Calculated properties

formula; space group; system; method; remark; highest Γ-point phonon frequency [cm⁻¹]
orthorhombic strontium cadmium antimonide Sr₂CdSb₂; Cmc2₁; uniaxial strain ∥ [001]: +0.5%; r²SCAN; without LO-TO splitting; 152